DFT (r2SCAN) gives an O atom (bonded to 1 In, 1 Ga and 1 Zn; 3.59 Å from the defect) at interstitial H (charge +1; as a hydroxyl; nearest metals Ga at 2.3 Å, Zn at 2.5 Å, Zn at 2.6 Å, Ga at 2.6 Å and Zn at 2.8 Å) in non-crystalline InGaZnO4 formed by cooling at 270 kelvin per picosecond (remark: not checked against measurements; a learned potential made the glass; includes a lasting rearrangement of the glass; without the cell's charged background, about 0.2 eV higher per unit of positive charge; with the core hole its sign may differ) an initial-state O 1s core-level binding energy shift relative to the O average in the defect-free film of -0.10 eV and an O 1s BE shift (initial state only, same atom, defective minus pristine) of -0.04 eV.